{"compound": "cubic indium(III) phosphide (InP)", "space_group": "No. 216", "system": "Te_P at the In core of the 90° Shockley partial dislocation, Burgers vector 1/6⟨112⟩, line along ⟨110⟩, glide plane (111), core structure: glide set, with the double-period reconstruction, one defect per 16.7 Å of line", "method": "HSE06 on r²SCAN geometries", "remark": "the same calculation in r2SCAN missed its lab check in Si; includes the potential of a charged line, which depends on the cell", "binding energy to the dislocation in charge state +1 (positive = attractive) [eV]": 0.56}
{"compound": "(CH3)2NNH2* → CH3N(CH2)NH2* + H* step on an Ir(111) slab with 2.5 Me-amd per nm² already adsorbed", "system": "1.61 nm² cell, Me-amd: N,N'-dimethylacetamidinate", "method": "harmonic transition-state theory on rev-vdW-DF2", "remark": "this method missed its lab check on clean surfaces' barriers; may be too fast, as any rise to the separated fragments isn't counted", "log10 kf(200 °C) in s⁻¹": 5.7, "log10 kf(300 °C) in s⁻¹": 6.9, "log10 kf(400 °C) in s⁻¹": 7.8}